DFT results

At the DFT-PBEsol level, Co2YSi2 (space group I4/mmm) (remark: not checked against measurements) shows a resistivity–mean free path product for transport along a, constant-λ approximation of 16.0 ×10⁻¹⁶ Ω m², a ρ₀λ product along c (constant mean free path approximation) of 10.8 ×10⁻¹⁶ Ω m² and a (ρ₀λ)_avg, average over transport directions, constant mean free path of 13.8 ×10⁻¹⁶ Ω m².
According to DFT-HSE06, PtTe (space group R-3m) (r2SCAN-relaxed structure) (remark: without dispersion, so weakly bound layers or chains may lie too far apart) has a resistivity–mean free path product for transport along a, constant-λ approximation of 10.5 ×10⁻¹⁶ Ω m², a ρ₀λ product along c (constant mean free path approximation) of 20.0 ×10⁻¹⁶ Ω m² and a ρ×λ figure of merit (constant mean free path, from the isotropic average of the conductivity tensor) of 12.4 ×10⁻¹⁶ Ω m².
At the RPBE level, CsCl-type AlIr (remark: not checked against measurements) shows a ρ₀λ product (constant mean free path approximation) of 22.9 ×10⁻¹⁶ Ω m².
According to DFT-r2SCAN, hexagonal ZrP (space group P63/mmc) (r2SCAN structure) has a resistivity–mean free path product for transport along a, constant-λ approximation of 21.5 ×10⁻¹⁶ Ω m², a ρ₀λ product along c (constant mean free path approximation) of 37.0 ×10⁻¹⁶ Ω m² and a ρ×λ figure of merit (constant mean free path, from the isotropic average of the conductivity tensor) of 25.0 ×10⁻¹⁶ Ω m².